{"compound": "amorphous indium-gallium oxide (1:1 In:Ga)", "system": "O atom (neighbours Ga at 1.82 Å (which has 4 O), Ga at 1.93 Å (5 O), In at 2.20 Å (5 O)), defect-free, quenched sample 2", "method": "r²SCAN ΔSCF", "remark": "not checked against measurements; a learned potential made the glass", "oxygen 1s core-level binding energy minus its mean value in the film without defects [eV]": -0.03}
{"compound": "cubic In2O3", "system": "Nb-on-In substitution, on the 24d site with 6 O neighbours at a mean 2.19 Å", "method": "DD-RSH-CAM + a hydrogenic model with r²SCAN's band mass", "remark": "less sure for a partly filled d or f shell; the host's gap may be too wide", "(+2/+1) CTL above the VBM [eV]": 3.58, "(+2/+1) CTL below the CBM [eV]": 0.10, "(+1/0) CTL above the VBM [eV]": 3.65, "(+1/0) CTL below the CBM [eV]": 0.03}